| crystal | symmetry | case | theory | formation energy from the elements [eV atom⁻¹] |
|---|---|---|---|---|
| LaPdAg₂ | I4/mmm | - | DFT-r2SCAN | -0.4 |
| Ag₃SnTe₃ | P2₁/c | - | DFT-r2SCAN | -0.1 |
| Ta₄MoAs₄ | I4/m | - | DFT-PBEsol | -0.5 |
| LiZn₇Ni₈O₁₆ | R-3m | - | r2SCAN+U | -1.4 |
| beta-BiFeO₃ | - | - | r2SCAN+rVV10 | -1.5 |
| V₈GaC₄ | C2/m | - | DFT-r2SCAN | -0.5 |
| Mg₈NbPd₄₀Sb₇ | I4/mmm | - | DFT-r2SCAN | -0.5 |
| Ni₁₆P₃₂S | R3 | no spin | DFT-r2SCAN | -0.4 |
| CsCl-type ThBi | - | - | r2SCAN+rVV10 | -0.7 |
| ZnAlON | Pna2₁ | - | DFT-r2SCAN | -1.7 |
| Sc₃Rh₅B₂ | P4/mbm | - | DFT-r2SCAN | -0.9 |
| C15 LaRu2 | Fd-3m | - | DFT-r2SCAN | -0.1 |
| Tb₂Pt₉Ge₃ | C2/c | - | DFT-r2SCAN | -0.8 |
| MgNiGe | Pnma | - | OFR2 | -0.4 |
| Sr₇MgTi₁₂O₃₂ | Cm | - | DFT-HSE06 | -3.2 |
| ordered Sr₀.₂₅Ca₅.₇₅TiO₈ | Cmmm | - | r2SCANh | -3.3 |